Computed values

* In<sub>2</sub>O(PO<sub>4</sub>) (P-1, triclinic): r²SCAN hydrostatic pressure coefficient of the energy gap 69.1 meV/GPa, calculated band gap volume deformation potential -6.51 eV, calculated dE_g^dir/d ln V -7.51 eV, modulus of hydrostatic compression 94.3 GPa
* Na2AgSbCl8 (P2/m): r2SCAN+rVV10 EFG V<sub>zz</sub> (Sb) 3.98 ×10²¹ V/m², antimony electric field gradient (EFG) asymmetry parameter 0.02, size of the Sb NMR quadrupolar coupling C<sub>Q</sub> 52.2 MHz, highest ν<sub>NQR</sub>(Sb) 15.7 MHz
* Cu<sub>9</sub>GaAl<sub>2</sub> (P4/mmm, tetragonal): r²SCAN compression modulus 150 GPa
* NiIr<sub>4</sub>Ga<sub>5</sub> (P4/mmm, tetragonal): r²SCAN perceptual lightness L* 73, a* value 3, CIELAB b* (+ yellow, − blue) 3, chroma (C*<sub>ab</sub>) 4
* Sc<sub>3</sub>Mn<sub>4</sub>Ge<sub>4</sub> (Immm, orthorhombic): r²SCAN stiffness coefficient c<sub>11</sub> 163 GPa, stiffness coefficient c<sub>12</sub> 65.3 GPa, stiffness coefficient c<sub>13</sub> 60.6 GPa, stiffness coefficient c<sub>22</sub> 147 GPa, stiffness coefficient c<sub>23</sub> 40.9 GPa, stiffness coefficient c<sub>33</sub> 184 GPa
* HfMoAl (Imma, orthorhombic): r²SCAN stiffness coefficient c<sub>11</sub> 287 GPa, stiffness coefficient c<sub>12</sub> 92.6 GPa, stiffness coefficient c<sub>13</sub> 117 GPa, stiffness coefficient c<sub>22</sub> 264 GPa, stiffness coefficient c<sub>23</sub> 125 GPa, stiffness coefficient c<sub>33</sub> 248 GPa
* Pd<sub>8</sub>PtSb<sub>2</sub> (Immm, orthorhombic): r²SCAN ρλ along the worst axis 19.0 ×10⁻¹⁶ Ω m²
* Zn<sub>5</sub>Ga<sub>7</sub> (C2/m, monoclinic): r²SCAN electronic density of states at the Fermi level N(E<sub>F</sub>) 0.31 per eV per atom
* La<sub>4</sub>FeIn (Immm, orthorhombic): r²SCAN In 5s orbital occupancy per atom 1.2, In 5s-band center vs. E<sub>F</sub> (occupied states) -5.24 eV, In 5p orbital occupancy per atom 2.2, In 5p-band center vs. E<sub>F</sub> (occupied states) -1.23 eV
* Zr15VO32 (P1): r2SCAN+U B/G 2.33, longitudinal sound velocity 7.48 km s⁻¹, shear sound velocity 3.91 km s⁻¹, Debye-averaged speed of sound 4.37 km s⁻¹, T<sub>Debye</sub> 573 K, minimum lattice contribution to the thermal conductivity 1.6 W m-1 K-1
* CrLaBa2O6 (C2/m): r2SCAN+U shifted to the HSE06 gap long-wavelength refractive index 2.33, high-frequency relative permittivity 5.45, refractive index at a wavelength of 589 nm 2.64, Δn(λ → ∞) 0.044, 589 nm birefringence 0.150, threshold energy for direct absorption of 1 per micrometer 1.83 eV
* RbThTcN4 (P21/m): r²SCAN n-type DOS effective mass 1.8 m_0, effective density of states for electrons at T = 300 K 5.8e+19 cm^-3, spacing of the two lowest CBs 0.00 eV, effective hole mass 5.5 m_0, density of states effective mass of holes 12 m_0, valence band effective density of states N<sub>v</sub> at 300 K 1.1e+21 cm^-3